compound, space group, system, method, remark, result, expt.
Hf3ZrS5Se3, "P3m1, #156", "Lu-on-Hf substitution (LuHf) (site 2 of 3), 1 of 9 replaced", r2SCAN+D3(BJ), -, lattice constant a 3.699 Å; lattice constant c 23.62 Å; mean distance from the doped site to its 6 nearest neighbours 2.642 Å; change in volume per atom -0.613 %, -
Sc3RhAu2, P4/mmm, "(101) surface, 9.4 Å film", HSE06 hybrid DFT, -, calculated band gap 0.00 eV, -
In2Ga4Te5Se, -, "neutral antisite Se on the Te sublattice (SeTe) (site 5 of 5) in a sheet, simulation box of 36 atoms", EV93, doubtful, ionization energy 4.84 eV, -
BaGa2Ge2(110) surface, "Cmcm, #63", film thickness 12.2 Å, r2SCAN+D3(BJ)+SOC, doubtful: it includes the strain energy of another functional's geometry, surface energy 0.97 J/m2, -
rocksalt burnt lime, "Fm-3m, #225", -, SevenNet-0 (machine-learned potential), -, bulk modulus 104 GPa, "bulk modulus 114.7 GPa (lime, single crystal, 298 K, adiabatic)"
SnGe, Cm, -, GGA-PBEsol, -, energy of formation 0.05 eV/atom, -
Rb2ReI6, Fm-3m, "(111) surface, 6.5 Å film", HSE12, not the ground state, largest spin moment on one atom 2.480 μB, -
Cu2GaAlS4, "Fmm2, #42", -, HSE06 hybrid DFT, -, lattice constant c 10.85 Å; density 3.907 g/cm³; mean distance to the nearest neighbour 2.285 Å; mean distance from Ga to its 4 nearest neighbours 2.300 Å, -
ZrCuGaGe, "P4/nmm, #129", "Li-on-Cu substitution (LiCu), 1 of 8 replaced", HSE06 hybrid DFT, -, density of states within about 0.4 eV of the Fermi level 0.391 states/eV per atom, -
BaCoO2, P3121, "(10-10) surface, 6.6 Å film", r2SCAN meta-GGA, -, largest spin moment on one atom 2.432 μB, -
α-titanous chloride, -, "sheet, 1L", DFT-LDA, doubtful: it includes the strain energy of another functional's geometry, energy of formation -1.88 eV/atom, -
In2GaN3, "P-4m2, #115", "neutral vacancy on the In sublattice (VIn) (site 2 of 3), relative to the pure elements, supercell of 48 atoms", HSE06 hybrid DFT, doubtful: it includes the strain energy of another functional's geometry, defect formation energy 6.14 eV, -
Mg2Cd4S5Te, "Cm, #8", -, GGA-PBEsol, -, energy of formation -0.78 eV/atom, -
Ba2PdSn6(10-10) surface, "P-3m1, #164", film thickness 17.8 Å, HSE06 hybrid DFT, -, density of states within about 0.2 eV of the Fermi level 0.283 states/eV per atom, -
MgY3N, "Pm-3m, #221", "neutral Y self-interstitial (Y_i), simulation box of 40 atoms", HSE03, -, density of states within about 0.4 eV of the Fermi level 0.600 states/eV per atom, -
Y2GeAs, -, "(010) film, about 11 Å thick (on the ordered crystal's own axes), with Lu for the outermost Y", GGA-PBEsol, -, calculated band gap 0.00 eV, -
Ir5Pt, "P4/mmm, #123", -, HSE06 hybrid DFT, -, density of states within about 0.2 eV of the Fermi level 0.785 states/eV per atom, -
Y8Ti(100) surface, "I4/mmm, #139", film thickness 10.4 Å, r2SCAN meta-GGA, -, density of states within about 0.2 eV of the Fermi level 1.774 states/eV per atom, -
Ti8ZnSb2(001) surface, "C2/m, #12", film thickness 19.1 Å, HSE06 hybrid DFT, doubtful: it includes the strain energy of another functional's geometry, surface energy 1.59 J/m2, -
diantimony pentaselenide, "C2/m, #12", -, SevenNet-l3i5+D3(BJ) (machine-learned potential), -, bulk modulus 15 GPa, -
VRh5, "Cmmm, #65", -, r2SCAN+SOC, -, density of states within about 0.2 eV of the Fermi level 0.742 states/eV per atom, -
Mg5Rh6Cu, C2/m, "Au substituting for Rh (next to 2 Cu, 6 Mg and 6 Rh), 1 in 12", HSE06 hybrid DFT, doubtful: it includes the strain energy of another functional's geometry, substitution energy -0.64 eV, -
In3Ga2N2Sb3, "C2, #5", -, SevenNet-l3i5+D3(BJ) (machine-learned potential), -, volume 23.7 Å³/atom, -
FeZn6, Fm-3m, "Co substituting for Fe, 1 in 4", r2SCAN meta-GGA, doubtful: it includes the strain energy of another functional's geometry, substitution energy -0.42 eV, -
MgRhSi2(010) surface, "Cmcm, #63", film thickness 8.9 Å, v2-sregTM, -, density of states within about 0.2 eV of the Fermi level 0.331 states/eV per atom, -
NaPrS2(11-20) surface, "R-3m, #166", film thickness 6.1 Å, GGA-PBEsol, -, largest spin moment on one atom 2.038 μB, -
Ti2NbMo5, "I4/mmm, #139", "neutral antisite Nb on the Mo sublattice (NbMo) (next to 8 Mo), relative to the pure elements, supercell of 32 atoms", GGA-PBEsol, -, defect formation energy 0.06 eV, -
Nb4CrN5(001) surface, "I4/m, #87", film thickness 4.3 Å, r2SCAN meta-GGA, -, density of states within about 0.2 eV of the Fermi level 0.381 states/eV per atom; spin polarisation near the Fermi level -4.19 %; largest spin moment on one atom 3.102 μB, -
ordered AlP0.25As0.75(11-20) surface, "P3m1, #156", film thickness 7.9 Å, SCAN+rVV10, -, calculated band gap 2.06 eV, -
ordered Hf0.875Ti0.125C, "P4/mmm, #123", "P-on-C substitution (PC) (site 1 of 4), 1 of 16 replaced", HSE06 hybrid DFT, -, density of states within about 0.4 eV of the Fermi level 0.110 states/eV per atom, -
Zn3Ga2Ge3N8, "Cmm2, #35", "In-on-Ga substitution (InGa) (site 1 of 2), 1 of 4 replaced", r2SCAN+SOC, -, density of states within about 0.4 eV of the Fermi level 0.055 states/eV per atom, -
Ca2CoTeO6, "P21/c, #14", -, PBEsol+DMFT, -, largest lasting moment of a d shell in the paramagnet 2.857 μB; largest instantaneous moment of a d shell 2.884 μB, -